With HSE06@PBE, we obtain for an atomically thin sheet of MoSeTe (No. 160) (2 layers) (remark: doubtful) an ionization energy of 4.3 eV. With RPBE+D3, we obtain for CdHgZn2S4 (No. 156) (under +2.4% of biaxial strain in the (0001) plane) a calculated width of the largest electronic gap close to EF of 0.883 eV and a calculated HOMO-LUMO gap of 0.883 eV. With PBE, we obtain for SnSiGe2O8 (No. 10) a conduction-band effective mass of 0.24 m0. Calculations on YLuO3(11-20) surface (No. 156) (3.6 Å film) with PBEsol yield a calculated energy band gap of 2.8 eV. Calculations on In substituting for Si in GeSiO4 (Cmmm) (1 in 4) with PET-OMat-S (machine-learned potential) yield a substitution energy of 6.0 eV. Calculations on Rb4HCl3(110) surface (No. 123) (16.1 Å film) with LDA yield an E_vac − E_CBM of 1.3 eV. Calculations on RhCo2 (No. 71) with LDA yield a magnetization M of 1.4 μB per atom. Calculations on Sn3GeO4 (I4mm) with SevenNet-l3i5 (machine-learned potential) (remark: doubtful: it includes the strain energy of another functional's geometry) yield an enthalpy of mixing ΔH_mix from the P4/nmm end members SnO and GeO of -0.471 meV per atom.